Calculated properties

KAg3Cl4 [I-42m] | r2SCAN+rVV10 | mean electron mass 0.33 electron masses
KBa2AcO4 [P2/m] | r2SCAN | mean electron mass 0.58 electron masses
Dy3CuGeS7 [P6_3] | r2SCAN | mean electron mass 0.78 electron masses
RbNa2LiF4 [Cmcm] | r2SCAN | mean electron mass 0.57 electron masses
Cs2AgHgCl6 [I4/mmm] | r2SCAN+rVV10 | mean electron mass 1.20 electron masses
Na3NiRh3S8 [R-3m] | r2SCAN | mean electron mass 0.72 electron masses
Li6Be3(BO3)4 [P-1] | r2SCAN | mean electron mass 0.76 electron masses
NaLiCuH3 [P2_1/m] | r2SCAN | mean electron mass 0.60 electron masses
Sc11Nb3O24 [P1] | r2SCAN | mean electron mass 12.00 electron masses
ZnAl2Se3S [P1] | r2SCAN | mean electron mass 0.26 electron masses
Ac2SiBr2 [P-3m1] | r2SCAN+rVV10 | mean electron mass 0.38 electron masses
In2AlCrO6 [R3] | r2SCAN+U | mean electron mass 0.36 electron masses